compound	symmetry	method	result
Dy12Mn5C15	P-62m, #189	DFT (r2SCAN)	resistivity times mean free path along worst axis 67.6 ×10⁻¹⁶ Ω m²; spin polarisation of current -28 %
CsAgMn2I8	R-3, #148	r2SCAN+U+rVV10	field gradient Vzz (Mn) -0.58 ×10²¹ V/m²; field gradient's asymmetry (Mn) 0.00; quadrupole coupling size (Mn) 4.65 MHz; highest NQR line (Mn) 1.40 MHz
Cs2RbYF6	Fm-3m	DFT (r2SCAN)	bulk modulus 32 GPa
Sc2VPd9	P4/mmm, #123	DFT (r2SCAN)	shear modulus 74.0 GPa; Young's modulus 193 GPa; Poisson ratio 0.31; density 9.95 g/cm³; hydrostatic bulk modulus 167 GPa; universal anisotropy index 0.61
MgPdAl	Pnma, #62	DFT (r2SCAN)	plasma frequency 5.61 eV; rms Fermi velocity 7.85 ×10⁵ m/s; resistivity times mean free path 13.0 ×10⁻¹⁶ Ω m²; lowest plasma frequency 4.76 eV; highest plasma frequency 6.51 eV; resistivity times mean free path along best axis 9.56 ×10⁻¹⁶ Ω m²
ZrSnS4	C2/m	r2SCAN+rVV10	bulk modulus 35 GPa
Cr2AsN	Pmmn	DFT (r2SCAN)	bulk modulus 152 GPa
Ba2MnS3	Pnma, #62	r2SCAN+rVV10	gap slope with pressure -47.9 meV/GPa; calculated gap slope with log volume 2.31 eV; calculated least direct gap slope with log volume 2.31 eV; log moment slope with log volume 0.09; hydrostatic bulk modulus 48.2 GPa
BaAuSi	P-6m2, #187	DFT (r2SCAN)	plasma frequency 4.50 eV; rms Fermi velocity 5.80 ×10⁵ m/s; resistivity times mean free path 17.1 ×10⁻¹⁶ Ω m²; lowest plasma frequency 1.35 eV; highest plasma frequency 5.43 eV; resistivity times mean free path along best axis 12.3 ×10⁻¹⁶ Ω m²
Mn3Bi2Se2	C2/m, #12	DFT (r2SCAN)	volume 23.5 Å³/atom
double perovskite Ba2NiOsO6	-	r2SCAN+U	electrons per atom (filled shells, Ba 5p) 5.9; band centre from the Fermi level (filled shells, Ba 5p) -11.57 eV; electrons per atom (filled shells, Ni 3d) 8.1; band centre from the Fermi level (filled shells, Ni 3d) -4.30 eV; electrons per atom (filled shells, Os 5d) 5.1; band centre from the Fermi level (filled shells, Os 5d) -5.32 eV
ErTmH2I4	P-6m2, #187	r2SCAN+rVV10	electron mass (in the ab plane) 1.2 m_e; electron mass (along c) 0.44 m_e
Sb3Se4	C2/m, #12	r2SCAN+rVV10	calculated band gap with spin-orbit coupling 0.00 eV
Ca12MgPd5	Immm	DFT (r2SCAN)	electrons per atom (filled shells, Pd 4d) 9.7; band centre from the Fermi level (filled shells, Pd 4d) -2.91 eV
Mg5Sn2Ge2	Cmce, #64	DFT (r2SCAN)	absorption of a small sphere in water (400 to 700 nm) 9.8 μm²/μm³; absorption of a small sphere in water (700 to 1350 nm) 3.5 μm²/μm³
C16H18N2	P-1	hybrid DFT (HSE06)	calculated band gap 2.70 eV
dinickel silicide (Ni2Si)	P-62m, #189	DFT (r2SCAN)	nearest neighbours (Ni–Si) 2.28 Å
Ti3Te4	P6_3/m, #176	r2SCAN+rVV10	log moment slope with log volume 3.22; hydrostatic bulk modulus 42.1 GPa
Sr2Ca6Ru	Fm-3m	DFT (r2SCAN)	mean interband ε2 from 800 to 2500 nm 22
Ba2PdCu3Ge4	P-4m2, #115	DFT (r2SCAN)	mean Bader basin volume (Ba) 24.6 Å³; mean Bader basin volume (Pd) 20.6 Å³; mean Bader basin volume (Cu) 16.4 Å³; mean Bader basin volume (Ge) 21.3 Å³
Cu2(SeH)Se	C2/m	r2SCAN+rVV10	electrons per atom (filled shells, Cu 3d) 9.7; band centre from the Fermi level (filled shells, Cu 3d) -2.50 eV; electrons per atom (filled shells, H 1s) 0.6; band centre from the Fermi level (filled shells, H 1s) -5.71 eV; electrons per atom (filled shells, Se 4p) 4.7; band centre from the Fermi level (filled shells, Se 4p) -3.84 eV
potassium lithium sulphate (KLiSO4)	Pna2_1, #33	DFT (r2SCAN)	calculated least direct gap 6.22 eV
Ni2HfGa	P63/mmc	DFT (r2SCAN)	colour CIELAB (L*) 70; colour CIELAB (a*) -2; colour CIELAB (b*) -3; colour CIELAB (C*) 3
Cs2HgB9Se9	P-1, #2	r2SCAN shifted to the HSE06 gap	refractive index at 589 nm (at 43° from b) 2.06; refractive index at 589 nm (at 49° from b) 2.25; refractive index at 589 nm (at 35° from a) 2.29